Simulation summary

We ran DFT-r2SCAN on an In atom (bonded to 5 O; 3.61 Å from the defect) at interstitial H (charge +1; as a hydroxyl; nearest metals Ga at 2.5 Å, Zn at 2.5 Å, Zn at 2.9 Å, In at 3.1 Å and In at 3.4 Å) in amorphous InGaZnO4 with a low mass density of 5.24 g cm⁻³ (remark: such values missed their lab check, which had only other elements; a learned potential made the glass) and found that its quadrupole coupling C_Q of ¹¹⁵In is -219 MHz and its field-gradient asymmetry η is 0.81.